DFT results

| Formula | System | Theory | Relaxation volume ΔV_rel of the +1 charge state, Fermi energy at the valence band edge [Å³] | Relaxation volume (charge state +1, electron reservoir at the CBM) [Å³] | Formation energy shift per percent of tensile biaxial (001) strain, q = +1, at E_F = E_V [meV/%] | Rate of change of the formation energy with uniaxial-stress tensile strain along [110], q = +1, Fermi energy at the valence band edge, lowest value over orientations [meV/%] | Formation energy change per unit tensile strain under [110] uniaxial stress, highest value over orientations, q = +1, E_F at the valence band maximum [meV/%] |
|---|---|---|---|---|---|---|---|
| InP | complex formed by H in an interstitial position and a P-on-In antisite defect, minimum-energy configuration at every charge state | HSE06 hybrid DFT | -2.6 | 11.6 | 10 | -31 | 41 |